First-principles data

According to CHGNet 0.3.0+D3(BJ) (machine-learned potential), the (010) surface of Rb2LiVS4 [Fddd] (9.8 Å film) has a surface energy γ of 0.3 J m-2. At the HSE level, the (010) surface of Ba3Ag2Sn2 [C2/m] (9.9 Å film) (remark: doubtful: it includes the strain energy of another functional's geometry) shows a surface energy γ of 0.6 J m-2. At the r²SCAN level, the AgAuSn (110) surface [F-43m, #216] (9.0 Å thick) shows a surface energy γ of 0.7 J m-2. At the GGA-PBEsol level, the (001) surface of CsBH4 [F-43m] (14.4 Å film) shows a surface energy γ of 0.1 J m-2. At the r²SCAN+D3(BJ) level, the GaNaSi (11-20) surface [P6_3/mmc, #194] (8.2 Å thick) shows a surface energy γ of 1.1 J m-2. According to r²SCAN, the (001) surface of Zr2RhAu6 [C2/m] (18.7 Å film) has a surface energy γ of 1.6 J m-2. At the HSE level, the AgNiSc2 (110) surface [P4/mmm, #123] (9.0 Å thick) (remark: doubtful: it includes the strain energy of another functional's geometry) shows a surface energy γ of 1.2 J m-2. According to HISS, the C2GaGeHf4 (11-20) surface [P-6m2, #187] (4.9 Å thick) (remark: doubtful: it includes the strain energy of another functional's geometry) has a surface energy γ of 2.5 J m-2. According to GGA-PBEsol, the (110) surface of MgAuAg3 [Cmcm] (7.9 Å film) has a surface energy γ of 1.3 J m-2. At the WC level, the AgLaNiSi2 (100) surface [P4/nmm, #129] (6.3 Å thick) (remark: doubtful: it includes the strain energy of another functional's geometry) shows a surface energy γ of 1.6 J m-2. At the r²SCAN+SOC level, the Cd4HgS4Se (010) surface [Imm2, #44] (4.2 Å thick) (remark: doubtful: it includes the strain energy of another functional's geometry) shows a surface energy γ of 0.3 J m-2. At the PET-OMAD-S (machine-learned potential) level, the PtY5Zn4 (110) surface [P4/mmm, #123] (5.0 Å thick) shows a surface energy γ of 1.0 J m-2. According to HSE, the As3Ga2In (100) surface [C2, #5] (18.4 Å thick) has a surface energy γ of 0.6 J m-2. According to HSE, the S5SeZn6 (10-10) surface [P31m, #157] (17.2 Å thick) has a surface energy γ of 0.4 J m-2. According to HSEsol, the magnesium telluride (100) surface [P4_2/mnm, #136] (3.9 Å thick) (remark: doubtful: it includes the strain energy of another functional's geometry) has a surface energy γ of 0.3 J m-2. According to r²SCAN, the (100) surface of TaB2 [I41/amd] (9.5 Å film) has a surface energy γ of 2.5 J m-2. According to GGA-PBEsol, the (001) surface of FeCoNi3 [Cmcm] (6.9 Å film) has a surface energy γ of 2.8 J m-2. According to EAM (force field), the CoFe2Pd3 (110) surface [P4/mmm, #123] (5.6 Å thick) has a surface energy γ of 1.7 J m-2. According to r²SCAN+D3(BJ), the CHf2N3Ta2 (11-20) surface [P-3m1, #164] (7.7 Å thick) has a surface energy γ of 3.3 J m-2. According to r²SCAN, the Cu2GaHf2 (100) surface [P4/mbm, #127] (13.0 Å thick) has a surface energy γ of 2.0 J m-2. According to DFT-LDA, the bcc vanadium metal (001) surface (7.4 Å thick) (remark: doubtful: it includes the strain energy of another functional's geometry) has a surface energy γ of 2.8 J m-2. In the lab, V (bcc, Im-3m) shows a mean surface energy of 2.5 J/m². According to GGA-PBEsol, the Ag2Cu5 (0001) surface [R-3m, #166] (14.8 Å thick) has a surface energy γ of 0.9 J m-2. According to PBEsol+SOC, the Au3Mn (0001) surface [P6_3/mmc, #194] (7.0 Å thick) (remark: not the ground state) has a surface energy γ of 1.1 J m-2. According to GGA-PBEsol, the Al2Ga3PSb4 (11-20) surface [R3m, #160] (6.4 Å thick) has a surface energy γ of 0.6 J m-2. At the DFT-LDA level, the (001) surface of Ba2ScO4 [I4/mmm] (6.6 Å film) (remark: doubtful: it includes the strain energy of another functional's geometry) shows a surface energy γ of 0.7 J m-2. According to r²SCAN, the (10-10) surface of LaCu3Ge2 [P63/mmc] (7.1 Å film) has a surface energy γ of 1.4 J m-2. According to GGA-PBEsol, the (11-20) surface of Ag3Al [R-3m] (7.2 Å film) has a surface energy γ of 1.1 J m-2. According to optPBE-vdW, the AuGeZn (110) surface [F-43m, #216] (8.6 Å thick) (remark: doubtful: it includes the strain energy of another functional's geometry) has a surface energy γ of 0.8 J m-2. According to r²SCAN+SOC, the GeTi5 (100) surface [Cmmm, #65] (5.8 Å thick) (remark: doubtful: it includes the strain energy of another functional's geometry) has a surface energy γ of 1.8 J m-2. At the DFT-LDA level, the GeHgSe (010) surface [P2_1/m, #11] (5.9 Å thick) (remark: doubtful: it includes the strain energy of another functional's geometry) shows a surface energy γ of 0.5 J m-2. At the HISS level, the Cl6HgRbTl (11-20) surface [P312, #149] (13.6 Å thick) (remark: doubtful: it includes the strain energy of another functional's geometry) shows a surface energy γ of 0.0 J m-2. At the r²SCAN level, the Co2CuSn4 (10-11) surface [R-3m, #166] (7.0 Å thick) shows a surface energy γ of 1.0 J m-2.